Calculated properties

compound  symmetry  theory  net magnetic moment [μB/atom]
Y$_3$SiTe$_6$  Cccm, orthorhombic  r²SCAN  0.00
Sc$_2$O$_3$  R-3c, rhombohedral  HSE06  0.00
GeCH$_6$  Cmc2$_1$, orthorhombic  r²SCAN+D4  0.00
Rb2WBr6  P4/mnc  r²SCAN+U+rVV10  0.00